{"compound": "CoAu6Si", "space_group": "No. 123", "method": "r²SCAN", "density of states within about 0.4 eV of the Fermi level [states/eV per atom]": 0.604, "largest spin moment on one atom [μB]": 1.968}
{"compound": "TiNiGeSi", "space_group": "No. 6", "method": "GGA-PBEsol", "volume [Å³ per atom]": 14.0}
{"compound": "LiMnF3", "space_group": "No. 221", "method": "WC", "largest spin moment on one atom [μB]": 4.250}
{"compound": "Cs2PbCdBr6", "space_group": "No. 25", "method": "r2SCAN+rVV10", "remark": "doubtful", "volume [Å³ per atom]": 37.0}
{"compound": "Co6TiSiGe5", "space_group": "P6mm", "method": "SevenNet-l3i5 (machine-learned potential)", "elastic constant C44 [GPa]": 59.78, "Poisson's ratio (Hill average)": 0.325, "longitudinal speed of sound in a polycrystal [km/s]": 5.831, "transverse speed of sound in a polycrystal [km/s]": 2.967, "elastic Debye temperature [K]": 423.2}
{"compound": "ordered Ta0.5Nb0.5P", "space_group": "No. 25", "method": "optB88-vdW", "density of states within about 0.2 eV of the Fermi level [states/eV per atom]": 0.236}
{"compound": "Cs2PNO6", "space_group": "No. 6", "system": "biaxially strained by +1% in the (100) plane", "method": "GGA-PBEsol", "energy relative to the unstrained cell [meV/atom]": 0.082, "mean in-plane stress, positive in tension [GPa]": 0.101}
{"compound": "Sr2ZrTiO6", "space_group": "Fm-3m", "system": "-2% uniaxial strain along [001]", "method": "r²SCAN", "energy relative to the unstrained cell [meV/atom]": 5.548, "uniaxial stress, positive in tension [GPa]": -6.773}
{"compound": "K3Li2VF9", "space_group": "No. 38", "method": "PBE+U", "largest spin moment on one atom [μB]": 1.650}
{"compound": "TiSnS4", "space_group": "P-3m1", "system": "+1.6% biaxial strain in the (0001) plane", "method": "DFT-LDA", "energy relative to the unstrained cell [meV/atom]": 5.192, "mean in-plane stress, positive in tension [GPa]": 2.577}
{"compound": "ordered MgS0.5Se0.5", "space_group": "No. 156", "system": "at a pressure of 2 GPa", "method": "GGA-PBE", "volume [Å³ per atom]": 24.0}
{"compound": "YScN2", "space_group": "Fd-3m", "method": "GGA-PBEsol", "volume [Å³ per atom]": 12.7}